DFT results

formula	case	functional	remark	result
Ta(110) with 0.8 Cl per nm² on its terrace	etch step *TaOCl + *Cl → TaOCl2(g) (the Ta is an adatom, and takes Cl from the terrace), 1.23 nm² cell	rev-vdW-DF2//r2SCAN+rVV10	not checked against measurements; the open-shell product is less sure	reaction energy with the separated products as the final state 5.28 eV; energy of the desorbed gaseous product relative to its adsorbed state 4.68 eV; E_des of the product from its lowest-energy adsorbed state found 4.86 eV
gaseous Co(CO)(NO)(PMe3)	name: carbonyl(nitrosyl)(trimethylphosphine)cobalt	ωB97X-D3(BJ)	-	distance between the central Co atom and a coordinating C atom 1.806 Å; R_Co–N 1.713 Å; R_Co–P 2.245 Å; C-Co-N bond angle 126 °; C-Co-P bond angle 106 °; N-Co-P bond angle 119 °
Be replacing Ga at the 180° (21-30) DW in wurtzite-phase GaN	IDB* model, kink interval 2½ cells, step mechanism: kink motion, charge: -1, wall area per defect: 87 Å²	HSE06 on r2SCAN+rVV10 geometries	not checked against measurements; uncorrected for its images' field, which can attract the wall	activation energy for the domain wall to step through the defect (easier direction) 1.083 eV; ΔE‡ of the domain-wall step through the defect, harder direction 1.084 eV; maximum cumulative energy rise as the domain wall passes the defect, easier direction 1.285 eV; overall energy barrier for the domain wall to pass the defect, harder direction 1.285 eV
the reaction Ni(CH3C(O)CHC(CH2)O)(acac)* → Ni(acac)* + CH3C(O)CHC(CH2)O* on Al-terminated Ni2Al3(10-11)	acac: acetylacetonate	optB88-vdW//rev-vdW-DF2	the same calculation in rev-vdW-DF2 missed its lab check; the barrier may be far too high, as the path may not begin at the reactant's lowest pose	activation energy (E_a) relative to the adsorbed reactant state 0.84 eV
a-InGaZnO4 model prepared by cooling at 3 K/ps	In atom (bonded to 5 O; 3.66 Å from the defect) at interstitial H (charge +1; as a hydroxyl; nearest metals Ga at 2.5 Å, In at 2.7 Å, Ga at 2.9 Å, In at 3.1 Å and Zn at 3.1 Å)	r²SCAN	such values missed their lab check, which had only other elements; a learned potential made the glass	¹¹⁵In quadrupolar coupling constant C_Q 380 MHz; EFG asymmetry parameter η 0.26
gallium arsenide GaAs	silicon-vacancy pair (Si_{Ga}–V_{Ga}), charge 0, spin 1, about C1 symmetry, nucleus: Si with 4 As at 2.36 to 2.40 Å, part of the defect, 6.11 Å from the atom with the most spin	r2SCAN on HSE06 geometries	the ground state is unsure	site spin magnetisation (Voronoi-cell integration) 0.009 electrons
abstraction RhH(CO)4(g) + O(g) → Rh(CO)4(g) + OH(g)	-	transition-state theory with Eckart tunneling on PBE0-D3(BJ)//ωB97X-D3(BJ)	not checked against measurements; a lower saddle may exist; overstated, as the saddle lies below the reactants	log10 k_HPL at 100 °C (k in cm³/molecule/s) -10.2; log10 k_HPL at 200 °C (k in cm³/molecule/s) -10.4; log10 k_HPL at 300 °C (k in cm³/molecule/s) -10.5; log10 k_HPL at 400 °C (k in cm³/molecule/s) -10.5
P_S defect in freestanding single-layer 2H-MoS2 at −2% biaxial strain	-	HSE06	such values missed their lab check	(-/0) charge transition level above the VBM 0.62 eV; (-/0) charge transition level below the CBM 1.88 eV; (0/-1) transition level referenced to vacuum -5.67 eV
elementary step (CH3)3CNH2* → (CH3)3CNH* + H* on CH2CHCHCH2-covered Mo(110) with 1.8 preadsorbed CH2CHCHCH2 per nm²	A = 1.12 nm²	rev-vdW-DF2	this method missed its lab check on clean surfaces' barriers; the layer has a lower arrangement that the search missed	activation energy (E_a) relative to the adsorbed reactant state 0.66 eV; transition-state destabilization relative to the clean surface, both energies referenced to the gas (positive = less stable) 0.18 eV
rock-salt MgO:Y with 4 Y substituting for Mg and 2 Mg vacancies, 16 formula units	space group C2, fully optimized lattice, most stable atomic arrangement found	r2SCAN+rVV10	not checked against measurements	oxygen character of the valence-band-edge states 0.96; normalised weight w_Y at the conduction band edge 0.88; normalised weight w_O at the conduction band edge 0.10
monoclinic ZrO2	aluminum-tantalum pair (Al_{Zr}–Ta_{Zr}), charge -1, spin 1/2, about C1 symmetry, nucleus: O with 3 Zr at 2.14 to 2.26 Å and 1 Ta at 2.21 Å, 2.21 Å from the atom with the most spin	r2SCAN on HSE06 geometries	in a test radical the isotropic part was over 25% off the all-electron value	isotropic hyperfine parameter a for ¹⁷O 0.10 MHz; ¹⁷O dipolar hyperfine coupling T (A∥ = a_iso + 2T) -2.12 MHz
gallium nitride GaN	lithium on the gallium site, charge -2, C3v symmetry, local vibrational mode: the 5th highest of 7, mostly of atoms other than the defect's Li, in a phonon gap	r²SCAN	its lab check passed, but had no case like this	harmonic frequency ω 500 1/cm; harmonic wavenumber ν̃ of the ⁶Li-labeled defect (⁶Li replacing ⁷Li) 500 1/cm; harmonic wavenumber after ¹⁴N → ¹⁵N isotope substitution at an N site 2.03 Å from the defect Li atom 492 1/cm